DFT results

We ran PBE on CdMg2O3 [Cm, monoclinic] and found that its average bond length from Mg to its 4 closest atoms is 2.010 Å.
We ran r²SCAN on Cd4Mg4Se3Te5 [Pm] and found that its average bond length from Mg to its 4 closest atoms is 2.711 Å.